DFT results

* intermetallic Y₂NiAl₈ [P4/mmm, No. 123]: r²SCAN reflectivity at 450 nm 59 %, reflectivity at 550 nm 57 %, reflectivity at 633 nm 55 %, reflectivity at 650 nm 55 %
* strontium gallium germanide (SrGaGe₃) [P2₁/m, No. 11]: r²SCAN absolute value of the nuclear quadrupole coupling constant of gallium 6.24 MHz, highest pure quadrupole resonance frequency of gallium 3.12 MHz
* potassium cerium tungsten oxide (K₂CeW₃O₁₂) [R3̄m, No. 166]: r²SCAN+SOC hole-band spin splitting 0.00 meV, k-linear spin-splitting coefficient of the valence band 0.00 eV Å, spin-splitting energy ΔE (CB) 0.00 meV, conduction-band spin-splitting coefficient α 0.00 eV Å
* C₁₂H₁₂CoN₈O₂ [P2₁/c, No. 14]: r²SCAN+rVV10 net magnetization 0.00 μ_B/atom
* Al1 C2 P1 Zr4 [P6̄m2, No. 187]: r²SCAN ħω_p 3.63 eV, root mean square (RMS) electron velocity on the Fermi surface 4.56 ×10⁵ m/s, product of electrical resistivity ρ and carrier mean free path λ 17.8 ×10⁻¹⁶ Ω m², ωp,min 1.42 eV, maximum plasma frequency 4.33 eV, ρ0λ along the best axis 12.6 ×10⁻¹⁶ Ω m²
* yttrium rhodium germanide (YRh₂Ge₂) [P4/nmm, No. 129]: r²SCAN C11 211 GPa, C12 112 GPa, C13 131 GPa, C33 211 GPa, C44 47.8 GPa, C66 48.1 GPa
* palladium bismuth antimonide (Pd₆BiSb₂) [P6̄2m, No. 189]: r²SCAN electronic density of states at the Fermi level N(EF) 0.61 per eV per atom
* BaSnPoO6 [P312]: r²SCAN+SOC hole-band spin splitting 27 meV, spin-splitting energy ΔE (CB) 0.00 meV
* Ge1 Hf2 Sb1 [R3m, No. 160], 121Sb Mössbauer effect: r²SCAN Sb IS vs. InSb 1.61 mm/s, e²qQ for Sb -0.92 mm/s, principal component of the electric field gradient at the antimony site 2.10 ×10²¹ V/m², ηQ(Sb) 0.00
* lanthanum gallium germanide (La₄GaGe₂) [I4̄2d, No. 122]: r²SCAN CIELAB lightness L* 75, CIELAB a* -1, CIE 1976 b* coordinate 3, C*ab 3
* intermetallic Cu₁₅Zn₄In [P4/mmm, No. 123]: r²SCAN average volume of copper atoms by Bader partitioning 12.2 Å³, average volume of zinc atoms by Bader partitioning 11.8 Å³, average volume of indium atoms by Bader partitioning 15.7 Å³
* C15H16N2 [P-1]: r²SCAN+rVV10 bulk elastic modulus 12 GPa
* C₂₂H₂₄O₁₆Pr₂ [P1̄, No. 2]: r²SCAN+rVV10 shifted to the HSE06 gap refractive index for 589 nm light polarised at an angle of 14° to the a-axis 1.57, refractive index at 589 nm in a direction 29° from the b axis 1.79, refractive index at 589 nm at 27° to the c axis 1.81
* Sr3IrGa [Pmmn]: r²SCAN ρ × λ (worst axis) 71.7 ×10⁻¹⁶ Ω m²
* Y4Mg3Fe [P4/mmm]: r²SCAN μ_0M_s 0.070 T, electron spin polarisation at εF -27 %
* As1 La1 P1 Rh2 [P4/nmm, No. 129]: r²SCAN bulk elastic modulus 151 GPa
* rubidium lead cerium sulfide (Rb₂PbCe₂S₆) [C2/m, No. 12]: r²SCAN+rVV10 4p-projected electron count per Rb site in the occupied bands 6.0, normalized first moment of the occupied Rb 4p projected density of states about the VBM -10.16 eV, 6s-projected electron count per Pb site in the occupied bands 1.9, normalized first moment of the occupied Pb 6s projected density of states about the VBM -6.07 eV, 6p-projected electron count per Pb site in the occupied bands 1.5, 5d-projected electron count per Ce site in the occupied bands 2.1
* K2PuSbTe4 [P2/m]: r²SCAN+rVV10 effective mass of electrons 8.90 m_e
* rubidium potassium thallium iodide (RbKTl₂I₈) [I4̄, No. 82]: r²SCAN+rVV10 calculated electronic band gap 1.34 eV
* rubidium cobalt protactinium oxide (Rb₃Co₂PaO₆) [C2/m, No. 12]: r²SCAN+U formation energy -2.11 eV/atom
* Y4Ru3Cu [P4/mmm]: r²SCAN average Y Bader charge 1.51 e, average Ru Bader charge -1.67 e, average Cu Bader charge -1.01 e
* Bi2 Se2 Te1 [Immm, No. 71]: r²SCAN+rVV10 first-neighbor distance r(Bi–Se) 2.93 angstrom, first-neighbor distance r(Bi–Te) 3.10 angstrom
* intermetallic BaTi₃Bi₄ [Fmmm, No. 69]: r²SCAN+rVV10 C_abs/V of a small sphere in water (400–700 nm) 15 μm²/μm³, C_abs/V of a small sphere in water (700–1350 nm) 3.5 μm²/μm³
* yttrium ruthenium oxide (YRuO₃) [Pnma, No. 62]: r²SCAN shifted to the HSE06 gap calculated absorption onset relative to the band gap 0.04 eV, photon energy at which the direct absorption coefficient reaches 10 μm⁻¹ 1.96 eV, coefficient of direct absorption for 589 nm light 42 per μm, limiting efficiency of a 0.5-micrometre-thick solar cell based on the direct absorption spectrum 25.4 %